Within r2SCAN, the Si-C pair (SiHf–CO) in ferroelectric orthorhombic HfO2 (charge +4, at a 4-fold site of O, C1 symmetry, local vibrational mode: the 3rd highest of 5) (remark: its lab check passed, but had no case like this) is found to have a Δω_harm (²⁸Si→³⁰Si at defect Si) of -10.1 cm⁻¹ and a Δω_harm (¹⁶O → ¹⁸O at an O site 1.66 Å from the defect Si) of -14.0 cm⁻¹.